Computed values

monoclinic ZrO2 [P21/c], complex of N at the O position and Y at the Zr position (NO–YZr), charge +3, spin 1/2, on the O site with 3 Zr at a mean 2.09 Å, about C1 symmetry, nucleus: N with 2 O at 1.34 to 1.36 Å and 2 Zr at 2.42 to 2.62 Å, part of the defect and with the most spin / HSE06 / l = 1 component of the spin population in the atom's PAW sphere: 0.471 electrons
β-Si3N4(0001) (NH2: 6.0/nm², NH: 6.0/nm²), reaction N-SiBr3* + NH3 → N-SiBr2(NH2)* + HBr (co-reactant's ligand exchange; following N-H* + SiBr4 → N-SiBr3* + HBr; the grafted Si is bonded to one NH of the surface), simulation cell of area 1.50 nm² / RPBE//r2SCAN+rVV10 (remark: not checked against measurements) / energy of adsorption of the unreacted species (exothermic taken as negative): 0.16 eV / energy of reaction ΔE_r (reactants and products both separated): 0.28 eV / energy of reaction ΔE_r at the most favourable site studied (reactants and products both separated): 0.16 eV / energy change on going from infinitely separated reactants to surface-bound products, before any desorb: 0.28 eV / volatile by-product desorption energy: 0.01 eV
Nb [Im-3m], F trapped at a vacancy, F next to 5 Nb / PBEsol on rescaled r2SCAN geometries (remark: not checked against measurements) / E_b of interstitial F to the vacancy (no ZPE, E_b > 0 for attraction): 1.84 eV / E_b(F–vacancy) for interstitial F (positive = bound, incl. r²SCAN ZPE): 1.85 eV
hydroxylated α-cristobalite SiO2(101) (single silanols, 4.9 OH/nm²), band of the umbrella of CH3 bonded to C (2 modes per cell) at the reacting site after the step O-SiMe3* + AlMe2(OiPr) → O-AlMe(OiPr)* + SiMe4 (earlier: SiMe3(NMe2) binds at O-H and loses NMe2 as HNMe2), simulation cell of 1.6 nm² / r2SCAN+rVV10 (remark: not checked against measurements; the product may have lower forms) / I_IR per cell (E ⊥ surface): 15 km/mol
fluorinated α-Al2O3(0001) with 15.3×10¹⁴ F/cm², reaction Al(CH3COO)2* + F* + CH3COOH(g) → Al(CH3COO)3* + HF(g) at a top Al atom (originally bonded to 3 O and 3 F), cell area 1.37 nm² / rev-vdW-DF2//r2SCAN+rVV10 (remark: not checked against measurements) / reaction energy of the ligand's uptake: -0.06 eV
wurtzite GaN [P63mc], Cd at the Ga position (CdGa), charge 0, spin 1/2, about Cs symmetry, nucleus: Ga with 4 N at 1.94 to 1.95 Å, 3.52 Å from the atom with the most spin / HSE06 (remark: the isotropic part lacks core polarization) / A_iso(⁶⁹Ga): -15.1 MHz / Ga-69 dipolar hyperfine constant A_dip (A∥ = A_iso + 2A_dip): 0.40 MHz
adsorbate-free Si0.5Ge0.5(100)-p(2×2) (buckled dimers), etch step NF3(g) → F (on 1 Si) + NF2 (on 1 Ge) (NF3 breaking its N-F bond), in-plane cell area of 1.22 nm² / rev-vdW-DF2//r2SCAN+rVV10 (remark: not checked against measurements; one random arrangement of the alloy) / adsorption energy of the pre-reaction complex (negative if exothermic): -0.18 eV / energy of the product state with respect to the non-interacting reactants: -3.73 eV
hexagonal InN, Y at the In position (YIn), electrically neutral, 1x10^20 defects/cc / r2SCAN + T-matrix and Boltzmann transport (remark: this method missed its lab check) / κ_L (⊥ c, 300 K): 86.2 W/(m·K) / κ_ph(300 K) along c: 88.7 W/(m·K)
4H-SiC [P63mc], complex of Sc at the Si position and F in an interstitial position (Sc_Si–F_i), 4H polytype, charge 0, on the C site with 4 Si at 1.89 Å and the Si site with 4 C at 1.88 to 1.89 Å, atom: Sc with 1 F at 1.87 Å, 4 C at 2.08 to 2.20 Å and 3 Si at 2.58 to 2.59 Å, part of the defect / r2SCAN ΔSCF (remark: such values missed their lab check, which had only other elements) / Sc 2p BE shift referenced to the scandium-on-silicon defect with charge -1: 0.04 eV / Sc 2p BE shift due to initial-state effects, relative to the Sc-on-Si defect at q = -1: -0.02 eV / final-state contribution to the Sc 2p core-level shift relative to Sc on the Si site in charge state -1: 0.06 eV
reaction Cu(Cp)* + H* → Cu* + CpH* on Al/Cu-terminated θ-CuAl2(101) / harmonic transition-state theory on r2SCAN+rVV10//rev-vdW-DF2 (remark: the same calculation in rev-vdW-DF2 missed its lab check on barriers; the saddle is only one stage's, and another may be higher; DFT didn't follow the whole path) / log₁₀(k_1/s⁻¹), forward step, per site with θ = 1 for each adsorbed reactant, T = 200 °C: 1.3 / log₁₀(k_1/s⁻¹), forward step, per site with θ = 1 for each adsorbed reactant, T = 300 °C: 3.4 / log₁₀(k_1/s⁻¹), forward step, per site with θ = 1 for each adsorbed reactant, T = 400 °C: 4.9 / 300 °C reverse rate constant per site at unit coverages, log10(k/s⁻¹): 10.8
γ-InSe (R3m) with 3.12 % of the Se atoms substituted by As, i.e. 5.3×10²⁰ As per cm³, bulk layered crystal, periodic neutral dopants, site beside 3 In (lower half of its layer, along z), undoped r2SCAN+rVV10 lattice, site symmetry 3m, no SOC / TASK on r2SCAN+rVV10 geometries (remark: the same calculation in HSE06 missed its lab check; another form is close in energy, and other methods may prefer it) / calculated band gap change of the undoped host at the same hole concentration in a jellium background: 0.018 eV / absorption-edge blueshift for the pristine host with as many holes and a uniform compensating background: 0.624 eV / optical effective mass of the undoped host with the same number of holes in a jellium background: 0.581 m_0 / unscreened plasmon energy of the undoped host at matched hole density in a homogeneous neutralizing background: 1.12 eV
α-CaF2, native F interstitial (F_i), total spin moment of 1 μB in the 0 charge state and 0 μB in the -1 charge state / HSE06 (remark: from an extrapolated curve; such values missed their lab check) / E(q = 0, R_eq of q = -1) − E(q = 0, R_eq of q = 0): 2.04 eV / S (q = 0, from the q = -1 geometry): 45